We ran ωB97M-V//PBE0-D3(BJ) on the gas-phase reaction Nb(NtBu)(NEt2)3 → Nb(NtBu)(NHEt)(NEt2)2 + C2H4 (remark: not checked against measurements) and found that its 298 K reaction enthalpy is 79.3 kJ mol⁻¹, its reaction Gibbs energy, Δ_rG, at T = 298 K and p = 1 bar is 27 kJ mol⁻¹, its reaction Gibbs energy, Δ_rG, at T = 500 K and p = 1 bar is -9 kJ mol⁻¹ and its reaction Gibbs energy, Δ_rG, at T = 700 K and p = 1 bar is -45 kJ mol⁻¹.